DFT results

Task: estimate the MACE-MPA-0 (machine-learned potential) result for Sr2TiIrO6 (space group C2/m) (remark: without LO-TO splitting).
Answer: highest-frequency Γ mode without LO–TO splitting 694 cm^-1